First-principles data

| Crystal | System | Method | Remark | E$_{ads}$ (negative if bound) [eV] | Change in adsorption energy relative to the clean surface (positive = weaker binding) [eV] |
|---|---|---|---|---|---|
| HCOOH(ads) on CH$_{2}$CHCHCH$_{2}$-precovered Ru(0001) with a CH$_{2}$CHCHCH$_{2}$ areal density of 2.0 × 10^14 cm⁻² | cell cross-section 1.02 nm^2 | RPBE//rev-vdW-DF2 | the same calculation in rev-vdW-DF2 missed its lab check on clean surfaces | -0.05 | 0.13 |